Calculated properties

Crystal & Case & Functional & Remark & Result \\
\hline
dimerized Si(100) (2×1) with a monolayer of H, one on each dimer atom & surface Si atom (bonded to H and 2 Si, and to O of the adsorbate; 0.1 Å above the adsorbate-free surface's top heavy atom) beside reacted Co(CO)3(NO) (inserted into a surface Si-Si bond), areal coverage of 0.85 per square nanometer & HSE06 ΔSCF on r2SCAN+rVV10 geometries & its lab check passed, but had no case like this; other products may be lower & Si 2p3/2 BE (vs. E$_{vac}$ of the adsorbate-free surface, one-point calibration to experiment) 104.96 eV; XPS chemical shift of Si 2p3/2 from the substrate component 1.05 eV \\
(101)-oriented α-cristobalite SiO$_{2}$ with a single-silanol surface concentration of 4.9 × 10¹⁴ cm⁻² & surface Si atom (bonded to 3 O, and to F of the adsorbate; 1.8 Å below the adsorbate-free surface's top heavy atom) beside reacted GeF4 (split into F3GeHO (with OH from the slab, with no bond to the surface) and F (on Si)), areal coverage of 0.61 per square nanometer & r2SCAN ΔSCF on r2SCAN+rVV10 geometries & its lab check passed, but had no case like this; other products may be lower & Si 2p3/2 BE (vs. E$_{vac}$ of the adsorbate-free surface, one-point calibration to experiment) 109.12 eV; XPS chemical shift of Si 2p3/2 from the substrate component 0.48 eV; initial-state term of ΔE$_{B}$(Si 2p3/2) relative to the substrate line 0.29 eV; relaxation contribution to the Si 2p3/2 chemical shift with respect to the substrate peak 0.19 eV \\